Simulation summary

* triclinic WF5 (space group P-1): r2SCAN+rVV10 calculated smallest direct gap 1.50 eV
* orthorhombic Ba4Ni21Ga11 (space group Pmm2): r2SCAN enthalpy of formation -0.26 eV/atom
* orthorhombic ordered Ge0.5Si0.5(112) surface (space group Pnma): r2SCAN+rVV10 specific surface energy 1.39 J/m²
* trigonal BiAuTe (space group P3m1): r2SCAN+D4 net spin moment 0.00 μ_B/atom
* BiTa3O9 (space group P21/m): r2SCAN enthalpy of formation -2.78 eV/atom
* SrBi3 (space group Pm-3m): r2SCAN net spin moment 0.00 μ_B/atom
* ErRh3C (space group Pm-3m): r2SCAN (remark: 4f moments left out) net spin moment 0.00 μ_B/atom
* hexagonal LiRe3N6(0001) surface (space group P63/mcm): r2SCAN work function φ 5.43 eV